{"formula": "Sc3SnC", "sg": "Pm-3m", "case": "dilute In solute", "xc": "r2SCAN", "remark": "it replaces Sn; with a chemical potential of -2.75 eV for the replaced atom", "dissolution energy from the elemental solute [eV]": -2.47}
{"formula": "Nb5GaSn2", "sg": "#140", "case": "dilute Mn impurity", "xc": "r2SCAN", "remark": "it replaces Nb; with a chemical potential of -0.39 eV for the replaced atom", "dissolution energy from the elemental solute [eV]": 0.14}
{"formula": "C15 LaNi2", "case": "dilute Al impurity", "xc": "r2SCAN", "remark": "it replaces Ni; with a chemical potential of -0.3 eV for the replaced atom", "dissolution energy from the elemental solute [eV]": -0.54}
{"formula": "bcc Ta", "case": "dilute Bi impurity", "xc": "r2SCAN", "remark": "it replaces Ta", "dissolution energy from the elemental solute [eV]": 0.66, "enthalpy of dissolution per solute atom at saturation [eV]": 0.66, "ΔV [Å³ per solute atom]": 5.9, "strongest solute–vacancy binding energy among neighboring sites [eV]": 0.53}
{"formula": "rhombohedral graphite (C)", "sg": "R-3m", "case": "dilute Rh solute", "xc": "r2SCAN+rVV10", "remark": "it replaces C", "dissolution energy from the elemental solute [eV]": 5.06, "enthalpy of dissolution per solute atom at saturation [eV]": 5.06, "ΔV [Å³ per solute atom]": 5.7, "strongest solute–vacancy binding energy among neighboring sites [eV]": 6.13}
{"formula": "CrB-type YGe", "sg": "Cmcm", "case": "dilute La solute", "xc": "r2SCAN", "remark": "it replaces Y; with a chemical potential of -1.74 eV for the replaced atom", "dissolution energy from the elemental solute [eV]": -1.38}
{"formula": "BaIrP", "sg": "#198", "case": "dilute Si impurity", "xc": "r2SCAN", "remark": "it replaces P; with a chemical potential of -2.54 eV for the replaced atom", "dissolution energy from the elemental solute [eV]": -1.53}
{"formula": "CaAuBi", "sg": "#216", "case": "dilute Mn impurity", "xc": "r2SCAN+rVV10", "remark": "it replaces Ca; with a chemical potential of -2.34 eV for the replaced atom", "dissolution energy from the elemental solute [eV]": 0.06}
{"formula": "TiRe", "sg": "#221", "case": "dilute As impurity", "xc": "r2SCAN", "remark": "it replaces Re; with a chemical potential of -0.52 eV for the replaced atom", "dissolution energy from the elemental solute [eV]": -1.48}
{"formula": "Fe3C-type Pt3Si", "case": "dilute Fe impurity", "xc": "r2SCAN", "remark": "it replaces Si; with a chemical potential of -2.41 eV for the replaced atom", "dissolution energy from the elemental solute [eV]": -0.81}
{"formula": "Pt2Si", "sg": "I4/mmm", "case": "dilute V solute", "xc": "r2SCAN", "remark": "it replaces Si; with a chemical potential of -1.88 eV for the replaced atom", "dissolution energy from the elemental solute [eV]": -0.22}
{"formula": "In8SbAs7", "sg": "#216", "case": "dilute Al impurity", "xc": "r2SCAN+rVV10", "remark": "it replaces In; with a chemical potential of -0.4 eV for the replaced atom", "dissolution energy from the elemental solute [eV]": -0.81}